First-principles data

Q: What does HSE give for a (1 0 0)-oriented surface of monoclinic Zn4AgNi (space group No. 12) (17.2 Å film)?
A: The WF is 3.7 eV.

Task: estimate the r2SCAN+SOC result for a (11-20)-oriented surface of rhombohedral InRh2Ba (space group No. 166) (4.6 Å film).
Answer: WF 3.7 eV